DFT results

compound  symmetry  system  theory  remark  result
H-covered 4H-SiC(0001) face (H:Si = 1:1 in the top layer) after 12.2 H per nm² are replaced by Br  -  removal of one surface atom as SiBr4(g), 0.98 nm² cell  HSE06//r2SCAN+rVV10  not checked against measurements; a rebuilt layer, which a real surface needn't reach; an upper bound; on the hexagonally stacked one of this polytype's two terraces  removal energy of the most easily removed site found, with surface species providing any ligands -0.91 eV
cubic PtAl2  Fm-3m  free-standing 1.25 nm thick (110) film, 6 atomic layers  r²SCAN  this method missed its lab check on elements' work functions  work function Φ 4.61 eV
wurtzite GaN  P63mc  Sn on Ga's site next to interstitial F, charge 0, Cs symmetry, atom: the defect's F, with 2 Ga, 1 Sn and 6 N as neighbours  r²SCAN  -  Einstein frequency along the stiffest axis (all other atoms fixed) 531 cm^-1; Einstein-oscillator wavenumber ν̃_E for one atom vibrating along its second-stiffest axis in an otherwise rigid lattice 464 cm^-1; single-atom vibrational frequency in the softest direction with all other atoms frozen 408 cm^-1
cubic In2O3  -  Cd incorporated on the In sublattice (CdIn), charge 0, spin 1/2, on the In site with 6 O at a mean 2.19 Å, about C2 symmetry, nucleus: In with 6 O at 2.13 to 2.20 Å, 4.14 Å from the atom with the most spin, mean of 2 alike  PBEsol on HSE06 geometries  the isotropic part lacks core polarization  A_iso(¹¹⁵In) -25.1 MHz; axial hyperfine parameter b for indium-115 (with A∥ = a + 2b) -0.21 MHz
the product complex of the gas-phase ligand exchange TaI5 + GeH4 → TaHI4 + GeH3I  -  singlet  r2SCAN-D4//ωB97X-D3(BJ)  not checked against measurements  ΔH(298 K) relative to separated reactants 14.8 kJ/mol
α-quartz SiO2 (10-10) slab, vicinal silanol coverage 7.6 nm⁻²  -  etch step (*O)SiF3 + HF(g) → *OH + SiF4(g) (HF breaking the last Si-O back bond; once the site has reacted with 2 HF), 1.31 nm² cell  HSE06-D3(BJ)//r2SCAN+rVV10  r2SCAN+rVV10 missed its lab check on barriers  intrinsic activation barrier (referenced to the adsorbed reactants) 1.34 eV; transition-state energy relative to the separated reactants 0.78 eV; reverse activation barrier with respect to the adsorbed final state 1.25 eV
N2 interstitial in melt-quenched amorphous InGaZnO4 (quench rate: 270 K/ps)  -  -  HSE06 (relaxed in HSE06)  a learned potential made the glass; not checked against measurements; a lower hop is often missed; one hop doesn't show how mobile it is  σ of the lowest single-hop migration energy Em of N2 over void-adjacent sites (q = 0) 0.97 eV
amorphous Ga-Zn-O with Ga:Zn = 1:1  -  O atom (bonded to 1 Ga and 3 Zn at 1.84 to 2.11 Å) (the higher in coupling of 2 such), defect-free, quenched sample 7  r²SCAN  such values missed their lab check; a learned potential made the glass  ¹⁷O quadrupole coupling C_Q (eQV_zz/h) 2.64 MHz; electric field gradient asymmetry parameter 0.65
amorphous In-Ga oxide (In:Ga = 3:1)  -  metal with a share of the trapped electrons at an O vacancy (charge 0)  HSE06 on r2SCAN geometries  such values missed their lab check, which had only other elements; a learned potential made the glass; most sites may ionize in a larger cell; some sites aren't minima in HSE06; some sites include a lasting rearrangement of the glass  average absolute ¹¹⁵In quadrupole coupling constant C_Q for the 14 sites where In is bonded to 5 O 209 MHz
reactant complex of the gas-phase protolysis Rh(hfac)(CO)2 + N2H4 → Rh(NH2NH)(CO)2 + Hhfac  -  singlet; Hhfac: hexafluoroacetylacetone (enol), hfac: hexafluoroacetylacetonate  ωB97X-D3(BJ)  -  hydrogen–oxygen distance for the bond that the reaction forms 2.14 angstrom; bond order (Mayer) of the H–O bond formed on going from reactants to products 0.00
product complex of the gas-phase abstraction Ru(cod)(CO)3 + NH2 → Ru(cyclo[CH2CH2CHCHCH2CHCHCH])(CO)3 + NH3  -  doublet; cod: 1,5-cyclooctadiene  r2SCAN-D4//ωB97X-D3(BJ)  not checked against measurements  ΔH(298 K) relative to separated reactants -106.8 kJ/mol
Si(110) covered with hydrogen except at the reacting site  -  band of the antisymmetric Ga-C stretch of CH3 bonded to Ga (one mode per cell) at the reacting site after the step Ga(CH3)3(g) → Ga(CH3)2* + CH3* (at two bonded surface atoms (bare Si and bare Si)), 1.3 nm² cell  r2SCAN+rVV10  the product may have lower forms  harmonic wavenumber 565 cm^-1; harmonic frequency of the deuterated isotopologue (D replacing H) 512 cm^-1